Calculated properties

[HSE06] Ge3Si in Pmma, -1.5% biaxial strain in the (010) plane: calculated band gap Eg = 0.73 eV
[r2SCAN] Al3CuRh2 in Cmmm, orthorhombic: calculated band gap Eg = 0.00 eV